Computed values

r2SCAN+rVV10 on r2SCAN geometries run on Cl-terminated Si(100)-(2×1) (one Cl per dimer atom), one impact of a neutral 15 eV Ar atom, incident along the normal, aimed at a point 0.1 Å from the middle of the widest gap between the top atoms, on a line that passes 1.90 Å from Si 1.2 Å below the top and 0.15 Å from Si 2.5 Å below the top, slab at 0 K (remark: not checked against measurements; one trajectory, not a mean) finished: E(relaxed slab) + E(departed species at rest) − E(initial slab) − E(free projectile) = 5.20 eV